First-principles data

Mo(CH2CHCH2)Cp(CO) adsorbed on Mo(110) by rev-vdW-DF2 (remark: some starts fell apart, so it may be short-lived) => total net Bader charge summed over the adsorbate atoms -1.64 e, work function change upon adsorption at one adsorbate per 1.75 nm² -0.76 eV, top harmonic vibrational frequency of the adsorbed species 3152 cm⁻¹
amorphous In-Ga-Zn oxide (In:Ga:Zn = 3:1:1), O atom (neighbours In at 2.18 Å (which has 5 O), In at 2.22 Å (5 O), In at 2.36 Å (6 O), In at 2.39 Å (5 O); 2.61 Å from the defect) at an O vacancy holding one H (charge +1; as H on metal; the missing O was bonded to 3 In and 1 Ga; nearest metals Ga at 2.0 Å, In at 2.3 Å, In at 2.4 Å, In at 2.5 Å and In at 2.9 Å) by r2SCAN ΔSCF (remark: not checked against measurements; a learned potential made the glass; without the cell's charged background, about 0.2 eV higher per unit of positive charge) => O 1s core-level binding energy shift relative to the O average in the defect-free film -0.24 eV
an O vacancy holding one H in amorphous In-Ga-Zn oxide (In:Ga:Zn = 1:4:1), mean over sites by HISS (remark: a learned potential made the glass; not checked against measurements; leaves out levels buried in the valence band, so may be too shallow; some of its traps are shallow in r2SCAN, and may ionise in a larger cell) => occupied Kohn–Sham defect level relative to the CBM, q = -1 -1.79 eV
process CFBr(g) + e⁻ → CBr(g) + F⁺(g) + 2e⁻ by B2GP-PLYP-D3(BJ)//ωB97X-D3(BJ) (remark: this method's mean absolute error is over its lab check's limit) => thermochemical threshold at 0 K 22.25 eV
reaction Ti(N(CH3)2)* → Ti* + N(CH3)2* on Si-terminated C54-TiSi2(111) by RPBE//rev-vdW-DF2 (remark: the saddle has no imaginary mode on a rigid slab; the surface itself rearranges) => forward activation barrier from the adsorbed reactant 1.44 eV
TS1 structure on the aqueous-phase pathway for Si–O scission of Si(OSiH3)2F-OSiH3 (a molecular model of SiO2) by the HF2⁻ anion, 3 further explicit waters, etchant at 1 mol/L, associative path; at this point: Si-F forms by B3LYP-D4/C-PCM => r(Si–O_leaving) 1.619 Å, unsigned wavenumber of the imaginary mode 96 cm⁻¹, r(Si–F, forming) 2.373 Å, entering group–reaction centre–leaving group angle 81 degrees
gaseous OsH2⁻, quartet, anion of: osmium dihydride by ωB97X-D3(BJ) => charge on the Os atom from Hirshfeld population analysis (HPA) -0.51 e, Hirshfeld charge q(H) per atom -0.24 e, Hirshfeld Nα − Nβ for the Os atom 2.94, Hirshfeld spin population on each H atom 0.03
Be-substituted rocksalt MgO (1 Be_Mg per 16-f.u. cell), coherent (111) film at 0% biaxial strain, one R3m domain, pseudocubic axes a, b, c from shortest to longest, 0 K, strain held constant by r2SCAN+rVV10 with PBEsol's Born charges and ε∞ (remark: this method missed its lab check; r2SCAN+rVV10 misses the rise in permittivity seen in real (Be,Mg)O films) => minimum principal static relative permittivity 9.60, second-largest eigenvalue of the total (electronic + ionic) dielectric tensor 9.60, static dielectric constant κ along the highest-permittivity principal axis 10.2
H-terminated Si(100)-(2×1) (one H per dimer atom), band of the bend of SiH bonded to three Si (4 modes per cell) at the reacting site after the step Si-H* + RuCp2 → Si-Ru(C5H5)* + CpH, computational cell 1.2 nm² in area by r2SCAN+rVV10 (remark: the product may have lower forms) => ω_harm (intensity-weighted mean) 629 cm⁻¹, harmonic wavenumber after deuteration (H → D) 464 cm⁻¹
thermal ALD cycle Ti(CH3)Cl3 → purge → AlI3 → purge → H2 → purge for Al3Ti on the Al-terminated (110) surface of Al3Ti, doses: 10 Pa for 2 s then 100 Pa for 10 s then 100 Pa for 10 s, with 5 s purges by a mean-field microkinetic model on RPBE//rev-vdW-DF2 (worse than guessing on published processes) (remark: this model missed its lab check; the model has no sink for the precursor's carbon, so any that stays limits growth; saturation is unsure, as dense layers rebuild the surface; etching; that may be false, as this functional puts deposition too far uphill; the amount may depend on the film's assumed reach) => net growth per cycle (GPC) of Al at 300 °C -11 atoms/nm², net growth per cycle (GPC) of Ti at 300 °C -3.8 atoms/nm², net growth per cycle (GPC) of Al at 400 °C -11 atoms/nm², net growth per cycle (GPC) of Ti at 400 °C -3.8 atoms/nm²
isolated neutral Zn–Au atom pair, lowest electronic state found, relative to the separated-atom limit by scalar-relativistic r2SCAN (remark: not checked against measurements) => potential energy of interaction with the atoms 1.4 Å apart 29.39 eV, potential energy of interaction with the atoms 1.5 Å apart 17.94 eV, potential energy of interaction with the atoms 1.6 Å apart 10.57 eV, potential energy of interaction with the atoms 1.8 Å apart 2.824 eV, potential energy of interaction with the atoms 2 Å apart -0.203 eV, potential energy of interaction with the atoms 2.2 Å apart -1.211 eV
amorphous indium gallium zinc oxide with an atomic ratio of In:Ga:Zn = 2:1:1, O atom (bonded to 2 In and 1 Ga at 1.83 to 2.16 Å), undefected host, quenched structure no. 7 by LAK on r2SCAN geometries (remark: such values missed their lab check; a learned potential made the glass) => C_Q(¹⁷O) 4.98 MHz
SiMe3(NHSiMe3) adsorbed on hydroxylated anatase TiO2(001), with 4.7 terminal OH per nm², coverage 0.78 per nm², intact by RPBE-D3//r2SCAN+rVV10 (remark: not checked against measurements; the real surface's reconstruction is left out) => ΔE_ads (negative means binding) -1.09 eV
Zr on W's site in amorphous W2N, mean over sites by RPBE on r2SCAN geometries (remark: not checked against measurements; a learned potential made the glass) => E_sub (vs. bulk Zr and bulk W) -0.57 eV
clean RuAl(110) surface, surface Ru atom (bonded to 6 Al and 4 Ru, and to Br of the adsorbate; 0.1 Å above the adsorbate-free surface's top heavy atom; one of 2 alike) beside adsorbed atomic Br, areal coverage of 1.00 per square nanometer by RPBE ΔSCF on r2SCAN+rVV10 geometries (remark: its lab check passed, but had no case like this) => Ru 3d5/2 binding energy shift relative to the substrate peak 0.05 eV
monoclinic HfO2 (space group P21/c), Te on O's site, on the O site with 4 Hf neighbours at a mean 2.20 Å, net spin 1 μB at charge +5 and 0 μB at charge +4, in a metastable form at charge +4 by DD-r2SCAN (remark: it has rearranged away from the named sites; one charge is never the lowest (negative U); an unsure charge correction; such values missed their lab check) => FWHM at 0 K of the luminescence from electron capture by a centre of charge +5 0.47 eV
hydrogenated amorphous silicon nitride (a-SiN:H, 20 at.% H, Si44N62H26 supercell), reaction Si-H + H2S → Si-SH + H2 of one molecule with one Si-H bond, one site selected for low TS energy, d(Si–H) = 1.48 Å, attacked Si with 1 H and 3 N neighbors, leaving H with 1 Si by r2SCAN+rVV10 (remark: this method missed its lab check on reaction energies; the glass is a bond-switching model; other bonds change too) => ΔG_rxn (25 °C, gas-phase byproduct, each gas at 1 bar) -0.46 eV, ΔG_rxn (400 °C, gas-phase byproduct, each gas at 1 bar) -0.31 eV, ΔG_rxn (900 °C, gas-phase byproduct, each gas at 1 bar) -0.15 eV
amorphous In-Zn-O with In:Zn = 1:5, Zn atom (neighbours O at 1.95, 2.00, 2.02 and 2.02 Å; nearest metal Zn at 2.74 Å; 2.42 Å from the defect) at interstitial H (charge 0; as H on metal; nearest metals Zn at 1.7 Å, Zn at 1.7 Å, Zn at 2.4 Å, Zn at 2.7 Å and Zn at 2.8 Å) by HSE06 on r2SCAN geometries (remark: a learned potential made the glass; this form is never the stable one in HSE06) => s-projected atomic spin population (PAW sphere) -0.002 electrons, p component of the local spin magnetization in the PAW sphere -0.002 electrons, nd↑ − nd↓ in the atom's PAW sphere 0.001 electrons
hydroxylated α-quartz SiO2(0001) with 9.7 geminal silanols per nm², after adsorption of 2.8 HF per nm², removal of one surface atom as SiF4(g), periodic surface cell, 1.44 nm² in area by rev-vdW-DF2//r2SCAN+rVV10 (remark: not checked against measurements; an upper bound) => minimum removal energy over the sites sampled, any ligands coming from the surface 12.46 eV
Ga in place of one Rh atom 0.8 Å below the Si-terminated MnP-type RhSi(011) surface, axes b < a < c by rev-vdW-DF2 (remark: this method missed its lab check on pure metals; reference state: a whole plane shifted sideways, so it may depend on the slab's size) => segregation energy relative to the equivalent site 3.3 Å below the surface (negative if this site is favored) -0.58 eV
SiO2 on Si3N4, interstitial Na (charge +1; 2.9 Å into the amorphous SiO2 from the interface; nearest its centre are Na at 0.0 Å, O at 2.4 Å and O at 2.5 Å) in a stack by PBEsol on HSE06 geometries (remark: atoms' shifts narrowly missed their lab check; one small model of the interface) => initial-state shift in the 1s binding energy of one oxygen atom caused by the defect centered 2.4 Å away 1.13 eV, initial-state shift in the 1s binding energy of one oxygen atom caused by the defect centered 2.5 Å away 1.05 eV, initial-state O 1s BE shift due to the defect for the atom with the lower of 2 distinct values 2.6 Å from its center 1.04 eV, change in O 1s binding energy on introducing the defect (initial-state model, single atom, higher in value of 2 kinds of site 2.6 Å from the defect centre) 1.10 eV, average initial-state O 1s BE shift due to the defect for 2 atoms 2.7 Å from its center 0.93 eV, initial-state shift in the 1s binding energy of one oxygen atom caused by the defect centered 3.0 Å away 0.91 eV
gas-phase reaction Te(OtBu)2 → Te(OtBu) + OtBu by a collision-limit estimate on r2SCAN-D4//PBE0-D3(BJ) (remark: not checked against measurements) => log10(k∞,max/s⁻¹) at 200 °C -4.6, log10(k∞,max/s⁻¹) at 300 °C -0.3, log10(k∞,max/s⁻¹) at 400 °C 2.8
amorphous indium gallium zinc oxide with an atomic ratio of In:Ga:Zn = 1:3:6, O atom (bonded to 4 Zn at 1.98 to 2.35 Å), undefected host, quenched structure no. 3 by r2SCAN (remark: such values missed their lab check; a learned potential made the glass; the sign means little, as η is near 1) => C_Q(¹⁷O) 2.51 MHz, electric field gradient asymmetry parameter 0.95
C (space group Fd-3m), N on C's site next to a vacancy of C, charge -2, spin 1/2, about Cs symmetry, nucleus: C with 4 C at 1.53 to 1.55 Å, 2.45 Å from the atom with the most spin, mean of 2 alike, the lower in isotropic coupling's size of 2 such by DD-PBE0 on HSE06 geometries => isotropic ¹³C hyperfine coupling constant 21.0 MHz, dipolar ¹³C hyperfine coupling constant T (A∥ = a_iso + 2T) 2.56 MHz, Voronoi atomic spin population ρ 0.020 electrons
bare α-Al2O3(0001), Si atom (in H8NSi3; bonded to 3 H and N; one of 2 alike) of reacted trisilylamine (split into H8NSi3 (on Al and O) and H (on Al)), coverage 0.73 per nm² by r2SCAN on r2SCAN+rVV10 geometries (remark: other products may be lower) => Bader charge on Si in the ground state 2.73 e, Si Bader charge (core-hole state, incl. hole charge) 1.98 e, ΔN_Bader of the adsorbate (core-hole state minus ground state, overestimates charge transfer) 0.13, spread of the Si 2p3/2 initial-state shifts across like atoms (highest minus lowest) 0.05 eV
TaCl5/Al(CH3)3 thermal ALD of Al3Ta (TaCl5 dosed first) on Al-terminated Al3Ta(110), doses: 10 Pa for 2 s then 100 Pa for 10 s, with 5 s purges by a mean-field microkinetic model on RPBE//rev-vdW-DF2 (worse than guessing on published processes) (remark: this model missed its lab check; saturation is unsure, as dense layers rebuild the surface; no growth of Al3Ta, with solid Ta2C favoured; that may be false, as this functional puts deposition too far uphill) => net growth per cycle (GPC) of Al at 100 °C 0.00 atoms/nm², net growth per cycle (GPC) of Ta at 100 °C 0.00 atoms/nm²
Mo_1 on Ir(100) by r2SCAN+rVV10 => nearest-neighbor Ir distance at the lowest-energy site 2.45 Å, height above the topmost atom of the clean surface at the most stable adsorption site 1.59 Å, Bader partial charge at the energetically preferred site 0.89 e, adatom local spin magnetic moment, magnitude, by Hirshfeld analysis at the energetically most favorable site 0.00 Bohr magnetons
L12 Al3Sc(111) / 2 atomic planes of rock-salt TiN(001) / L12 Al3Sc(111) junction, lowest layer first, 2D unit cells matched 3:10:3, largest strain 2.3%, close-packed atomic rows parallel, two aligned leads by RPBE (remark: the same calculation in r2SCAN missed its lab check; an idealized interface) => work of adhesion, TiN and upper Al3Sc 0.88 J/m^2
interstitial metal atom, Ir, in organosilicate low-k dielectric (SiCOH) with [CH3]/[Si] = 2/3, q = +1, midgap Fermi level, mean over the most stable site in each supercell by PBEsol on r2SCAN geometries (remark: not checked against measurements; the glass is a bond-switching model) => E_sol (ref. bulk Ir) 4.52 eV, formation energy with μ_Ir set to the energy of an isolated Ir atom -3.86 eV
free-standing (110) slab of polar orthorhombic (Pca21) ZrO2 with 8 cation layers, polar c axis, 3 NH substituting for O per face in a 37 Å² surface cell by r2SCAN+rVV10 (remark: not checked against measurements; sensitive to the arrangement of H) => expansion (+) or contraction (−) of the 1–2 cation layer spacing relative to bulk (numbering starts at the face with the higher vacuum level) -1.9 %, expansion (+) or contraction (−) of the 2–3 cation layer spacing relative to bulk (numbering starts at the face with the higher vacuum level) -1.5 %, expansion (+) or contraction (−) of the 3–4 cation layer spacing relative to bulk (numbering starts at the face with the higher vacuum level) 3.1 %, expansion (+) or contraction (−) of the 4–5 cation layer spacing relative to bulk (numbering starts at the face with the higher vacuum level) -1.7 %, expansion (+) or contraction (−) of the 5–6 cation layer spacing relative to bulk (numbering starts at the face with the higher vacuum level) 3.4 %, expansion (+) or contraction (−) of the 6–7 cation layer spacing relative to bulk (numbering starts at the face with the higher vacuum level) -2.3 %
amorphous indium gallium zinc oxide with an atomic ratio of In:Ga:Zn = 2:1:2, Ga atom (bonded to 4 O; 3.36 Å from the defect) at interstitial H (charge -1; as H on metal; nearest metals Zn at 1.5 Å, Zn at 1.9 Å, Zn at 2.3 Å, In at 2.7 Å and Zn at 3.3 Å) by r2SCAN (remark: not checked against measurements; a learned potential made the glass; usually not the lowest form at this charge; includes a lasting rearrangement of the glass; without the cell's charged background, about 0.2 eV higher per unit of positive charge; with the core hole its sign may differ) => initial-state Ga 1s core-level binding energy shift relative to the Ga average in the defect-free film -0.03 eV, Ga 1s BE shift (initial state only, same atom, defective minus pristine) 0.04 eV
Ti-decorated Σ5 (310)[001] symmetric tilt GB in face-centred cubic Al, 0.99 solutes per nm² of boundary by RPBE (remark: the same calculation in r2SCAN missed its lab check; the solute's site lies off the boundary plane) => solute segregation energy from its most stable site in bulk Al to the most favourable segregation site (negative for exothermic segregation) 0.06 eV